Computed values

According to r2SCAN+rVV10, an Rh cluster (n = 2) deposited on α-cristobalite SiO$_{2}$(101) with 4.9 Q³ (single) silanols per nm² (unreacted with the surface) (remark: this method missed its lab check; rests on an intact structure that is metastable against reacting with the surface) has an energy of the heaped or upright form less the flat-lying form of 0.10 eV. At the r2SCAN+rVV10 level, a 2-atom Ru cluster adsorbed on Si(111) whose top Si atoms each carry one CH$_{3}$ (unreacted with the surface) (remark: this method missed its lab check; may include a change of the surface itself; a much lower form may have been missed; rests on an intact structure that is metastable against reacting with the surface; the flat form isn't level) shows an energy of the heaped or upright form less the flat-lying form of -0.03 eV. At the DFT (PBEsol) level, 5-atom Ti cluster on the TiN(111) surface terminated with a monolayer of O substituting for the next N layer (unreacted with the surface) (remark: the same calculation in r2SCAN+rVV10 missed its lab check; rests on an intact structure that is metastable against reacting with the surface; its magnetic state differs between methods; an idealized termination) shows an energy of the heaped or upright form less the flat-lying form of 0.80 eV. At the rev-vdW-DF2 level, the α-Al$_{2}$O$_{3}$(0001)-supported Sb_4 cluster (bare support) (unreacted with the surface) (remark: the same calculation in r2SCAN+rVV10 missed its lab check; the flat form isn't level) shows an energy of the heaped or upright form less the flat-lying form of -0.38 eV.